* monoclinic Al₂PtPd (space group P2₁): DFT-r2SCAN EFG tensor eigenvalue Vzz for Pd 1.19 ×10²¹ V/m², (Vxx − Vyy)/Vzz at the Pd site 0.40, Pd quadrupolar coupling magnitude 18.9 MHz, highest NQR transition frequency for Pd 5.52 MHz
* cubic AuNi₆Y₁₂ (space group Im3̄): DFT-r2SCAN EFG tensor eigenvalue Vzz for Au 0.00 ×10²¹ V/m²
* hexagonal CrSc₆Te₂ (space group P6̄2m): DFT-r2SCAN EFG tensor eigenvalue Vzz for Cr 2.75 ×10²¹ V/m², (Vxx − Vyy)/Vzz at the Cr site 0.00, Cr quadrupolar coupling magnitude 9.97 MHz, highest NQR transition frequency for Cr 4.98 MHz, EFG tensor eigenvalue Vzz for Te -4.14 ×10²¹ V/m², (Vxx − Vyy)/Vzz at the Te site 0.00
* hexagonal molybdenum diboride (MoB₂) (space group P6₃/mmc): DFT-r2SCAN EFG tensor eigenvalue Vzz for Mo -4.45 ×10²¹ V/m², (Vxx − Vyy)/Vzz at the Mo site 0.00, Mo quadrupolar coupling magnitude 2.37 MHz, highest NQR transition frequency for Mo 0.710 MHz
* tetragonal Al₆MoNb (space group P4/mmm): DFT-r2SCAN EFG tensor eigenvalue Vzz for Nb -7.91 ×10²¹ V/m², (Vxx − Vyy)/Vzz at the Nb site 0.39, Nb quadrupolar coupling magnitude 61.2 MHz, highest NQR transition frequency for Nb 10.1 MHz, EFG tensor eigenvalue Vzz for Mo 8.12 ×10²¹ V/m², (Vxx − Vyy)/Vzz at the Mo site 0.82
* rhombohedral GaFe₃N (space group R3̄m): DFT-r2SCAN EFG tensor eigenvalue Vzz for Fe 3.86 ×10²¹ V/m², (Vxx − Vyy)/Vzz at the Fe site 0.94, EFG tensor eigenvalue Vzz for Ga 1.08 ×10²¹ V/m², (Vxx − Vyy)/Vzz at the Ga site 0.00, Ga quadrupolar coupling magnitude 4.47 MHz, highest NQR transition frequency for Ga 2.23 MHz
* rhombohedral ZnAuPdSr (space group R3m): DFT-r2SCAN EFG tensor eigenvalue Vzz for Sr -5.91 ×10²¹ V/m², (Vxx − Vyy)/Vzz at the Sr site 0.00, Sr quadrupolar coupling magnitude 43.6 MHz, highest NQR transition frequency for Sr 7.26 MHz, EFG tensor eigenvalue Vzz for Pd 6.17 ×10²¹ V/m², (Vxx − Vyy)/Vzz at the Pd site 0.00
* triclinic C₇H₈AuBrN₂ (space group P1̄): r2SCAN+rVV10 EFG tensor eigenvalue Vzz for Br 31.1 ×10²¹ V/m², (Vxx − Vyy)/Vzz at the Br site 0.05, Br quadrupolar coupling magnitude 232 MHz, highest NQR transition frequency for Br 116 MHz